Computed values

With BLYP, we obtain for rhombohedral Al₄Zr₃C₆ (R-3m) (remark: doubtful: it includes the strain energy of another functional's geometry) a formation energy of -0.67 eV/atom.

With WC, we obtain for Cu3AgCd2Si2Te8 (C2) (remark: doubtful: it includes the strain energy of another functional's geometry) a formation energy of -0.12 eV/atom.

With DFT (PBEsol), we obtain for monoclinic Y₂FeC₂ (C2/m) (ferromagnetic) a formation energy of -0.35 eV/atom.

With r2SCAN meta-GGA, we obtain for triclinic C₁₆Co₂F₂₄Se₈ (P-1) (remark: doubtful: it includes the strain energy of another functional's geometry) a formation energy of -1.06 eV/atom.

With DFT (PBEsol), we obtain for trigonal Ga₄NP₂As (P3m1) a formation energy of -0.23 eV/atom.

Calculations on tetragonal LuCu₄ (I4/m) with BEEF-vdW yield a formation energy of -0.14 eV/atom.

Calculations on hexagonal Zr₃Ir₂RhIn₃ (P-62m) with optB88-vdW (remark: doubtful: it includes the strain energy of another functional's geometry) yield a formation energy of -0.63 eV/atom.

Calculations on tetragonal Cu₄Al (I4/m) with DFT-LDA (remark: doubtful: it includes the strain energy of another functional's geometry) yield a formation energy of -0.15 eV/atom.

With r2SCAN meta-GGA, we obtain for monoclinic W₄CuAgGa₂ (Pm) a formation energy of 0.20 eV/atom.

Calculations on cubic K₂AgRhCl₆ (Fm-3m) with SCAN (remark: doubtful: it includes the strain energy of another functional's geometry) yield a formation energy of -1.38 eV/atom.

With PET-MAD-S 1.6 (machine-learned potential), we obtain for monoclinic Pb₆Zn₄Se₄TeS₅ (Pm) a formation energy of -0.69 eV/atom.

Calculations on tetragonal InFeRh₄Al₂ (P4/mmm) with DFT-LDA (remark: not the ground state; doubtful: it includes the strain energy of another functional's geometry) yield a formation energy of -0.60 eV/atom.

Calculations on tetragonal CoPdCu₄Zn₆ (I4/mmm) with AM05 (remark: doubtful: it includes the strain energy of another functional's geometry) yield a formation energy of -0.15 eV/atom.

Calculations on cubic K₂TaBr₆ (Fm-3m) with MACE-MPA-0 (machine-learned potential) yield a formation energy of -1.45 eV/atom.

With DFT (PBEsol), we obtain for tetragonal CuIn₂S₄ (I-4) a formation energy of -0.42 eV/atom.

With SevenNet-l3i5 (machine-learned potential), we obtain for Y2Mn3CrSi4 (P-4m2) a formation energy of -0.61 eV/atom.

Calculations on cubic NbRu₄Al (F-43m) with PET-OMat-S (machine-learned potential) yield a formation energy of 0.01 eV/atom.

With WC, we obtain for orthorhombic CaPb₂Te₃ (Immm) (remark: doubtful: it includes the strain energy of another functional's geometry) a formation energy of -0.78 eV/atom.

With rSCAN, we obtain for hexagonal Mo₃Se₄Te₂ (P-6m2) (remark: doubtful: it includes the strain energy of another functional's geometry) a formation energy of -0.59 eV/atom.

Calculations on HfZrTi2As2 (Cmmm) with DFT (PBEsol) yield a formation energy of -1.02 eV/atom.

With r2SCAN meta-GGA, we obtain for ScPt7 (Fm-3m) a formation energy of -0.56 eV/atom.

With r2SCAN meta-GGA, we obtain for trigonal NbHf₂SiC₄ (P3m1) a formation energy of -0.23 eV/atom.

Calculations on Bi2SSeTe (Pm) with HSE06+D3(BJ) (remark: doubtful: it includes the strain energy of another functional's geometry) yield a formation energy of -0.37 eV/atom.

Calculations on monoclinic Cu₂InSeS₂ (Cc) with HSE06 hybrid DFT (remark: doubtful: it includes the strain energy of another functional's geometry) yield a formation energy of -0.43 eV/atom.

Calculations on monoclinic ZrTaSn₂S₈ (P2/m) with rev-vdW-DF2 yield a formation energy of -0.93 eV/atom.

Calculations on monoclinic Ni₃PdTe₈ (C2/m) with MACE-MPA-0 (machine-learned potential) yield a formation energy of -0.28 eV/atom.

Calculations on BaMoF6 (R-3) with DFT (PBEsol) yield a formation energy of -3.01 eV/atom.

With r2SCAN meta-GGA, we obtain for rhombohedral Al₇N₅P₂ (R3m) a formation energy of -1.10 eV/atom.

With OFR2, we obtain for Ta3NbN5 (Cm) (remark: doubtful: it includes the strain energy of another functional's geometry) a formation energy of -1.32 eV/atom.

With r2SCAN meta-GGA, we obtain for Ru2Co2Cu2AlGa (P4mm) (remark: doubtful) a formation energy of -0.02 eV/atom.

With HSE06 hybrid DFT, we obtain for tetragonal V₇Mn (I4/mmm) a formation energy of 0.12 eV/atom.

With OFR2, we obtain for monoclinic ZrSnPt₂Se₈ (C2/m) (remark: doubtful: it includes the strain energy of another functional's geometry) a formation energy of -0.66 eV/atom.